Pt6CuSb (Fm-3m) was studied in GGA-PBEsol, where its ΔHf equals -0.15 eV atom⁻¹.